Computed values

the reaction cyclo[CCCH2CH2CCHCH2CH2]* → cyclo[CCCH2CH2CHCCH2CH]* + H* on Ir(211) / harmonic transition-state theory on optB88-vdW//rev-vdW-DF2 (remark: the same calculation in rev-vdW-DF2 missed its lab check on barriers) / decadic logarithm of the forward rate coefficient in s⁻¹ at 200 °C 5.4 / decadic logarithm of the forward rate coefficient in s⁻¹ at 300 °C 6.8 / decadic logarithm of the forward rate coefficient in s⁻¹ at 400 °C 7.7 / log10 of the reverse rate coefficient in s⁻¹ per surface site at 300 °C, for unit coverages of the reacting species 4.0
CH3F* → CH3* + F* on the Si-terminated NiSi2(111) surface / harmonic transition-state theory on r²SCAN+rVV10//rev-vdW-DF2 (remark: the same calculation in rev-vdW-DF2 missed its lab check on barriers; a structure isn't fully relaxed) / decadic logarithm of the forward rate coefficient in s⁻¹ at 200 °C 6.6 / decadic logarithm of the forward rate coefficient in s⁻¹ at 300 °C 7.5 / decadic logarithm of the forward rate coefficient in s⁻¹ at 400 °C 8.2 / log10 of the reverse rate coefficient in s⁻¹ per surface site at 300 °C, for unit coverages of the reacting species -17.6 / log10 of the reactive sticking coefficient at 300 °C -4.9